DFT results

rutile niobium dioxide (space group P4₂/mnm) by G0W0@r²SCAN => inelastic mean free path of electrons at 5 eV by G0W0 0.6 nm